Simulation summary

When neutral interstitial silicon (Si_i) in Zn4CaSi3 (space group P4/mmm) (pure-element reservoirs, 32-atom supercell) is calculated with r²SCAN, the formation enthalpy is 2.86 eV.

When a neutral potassium-site vacancy (V_K) (site 2 of 2) in InNaK2Br4 (space group P2/m) (pure-element reservoirs, 32-atom supercell) is calculated with r²SCAN, the formation enthalpy is 3.62 eV.

When a neutral antimony-site vacancy (V_Sb) (site 2 of 2) in ordered AlP0.25As0.25Sb0.5 (space group I-4) (pure-element reservoirs, 40-atom supercell) is calculated with HSE (remark: doubtful: it includes the strain energy of another functional's geometry), the formation enthalpy is 4.32 eV.

When a neutral aluminum-on-gallium antisite defect (Al_Ga) in ordered SrGa0.5Al3.5 (space group P-4m2) (pure-element reservoirs, 40-atom supercell) is calculated with HSE (remark: doubtful: it includes the strain energy of another functional's geometry), the formation enthalpy is 0.19 eV.

When a neutral aluminum-site vacancy (V_Al) (site 4 of 4) in HfAl6SrO12 (space group C2) (pure-element reservoirs, 40-atom supercell) is calculated with MACE-MPA-0 (machine-learned potential), the formation enthalpy is 9.73 eV.

We ran GGA-PBEsol on a neutral Fe-on-Ga antisite in FeCo5Ga2 (space group I4/mmm) (32-atom cell, from the pure elements) and found that its formation enthalpy is 0.42 eV.

We ran PET-OMAD-S (machine-learned potential) on neutral interstitial antimony (Sb_i) in CaSb3 (space group C2/m) (Sb-rich limit, 32-atom supercell) and found that its formation enthalpy is 1.40 eV.

We ran MACE-MPA-0 (machine-learned potential) on the neutral hydrogen interstitial (H_i) in ZnBeTe2 (space group P-4m2) (pure-element reservoirs, 32-atom supercell) and found that its formation enthalpy is 1.20 eV.

We ran GGA-PBEsol on a neutral oxygen-site vacancy (V_O) (next to 2 Mg and 4 Zn) in ordered Mg0.25Zn0.75O (space group I4/mmm) (pure-element reservoirs, 40-atom supercell) and found that its formation enthalpy is 4.76 eV.

We ran r2SCAN+D3(BJ) on neutral interstitial cadmium (Cd_i) in ordered Cd0.875Hg0.125S0.75Te0.25 (space group P3m1) (pure-element reservoirs, 48-atom supercell) and found that its formation enthalpy is 1.75 eV.

We ran BEEF-vdW on the neutral copper interstitial (Cu_i) in Al2Ga6N5P3 (space group Cm) (pure-element reservoirs, 32-atom supercell) (remark: doubtful: it includes the strain energy of another functional's geometry) and found that its formation enthalpy is 2.90 eV.

When a neutral Al-on-Cr antisite in CrGa2AlO6 (space group R3) (40-atom cell, from the pure elements) is calculated with r2SCAN+rVV10, the formation enthalpy is -2.25 eV.

We ran r²SCAN on a neutral phosphorus-site vacancy (V_P) (site 1 of 2) in ordered Ga0.6Al0.4P0.6Sb0.4 (space group Cm) (pure-element reservoirs, 30-atom supercell) and found that its formation enthalpy is 3.85 eV.

We ran r2SCAN+rVV10 on a neutral Se-on-Pt antisite (site 2 of 3) in VPt3Se8 (space group P2/m) (24-atom cell, from the pure elements) (remark: doubtful: it includes the strain energy of another functional's geometry) and found that its formation enthalpy is 2.12 eV.

We ran HSE on a neutral gold-site vacancy (V_Au) (site 5 of 5) in Au15Pt (space group P-6m2) (Pt-rich limit, 32-atom supercell) (remark: doubtful: it includes the strain energy of another functional's geometry) and found that its formation enthalpy is 0.59 eV.

When a neutral copper-site vacancy (V_Cu) in GaCu2Y3Mg3 (space group P31m) (pure-element reservoirs, 27-atom supercell) is calculated with SOGGA (remark: doubtful: it includes the strain energy of another functional's geometry), the formation enthalpy is 1.09 eV.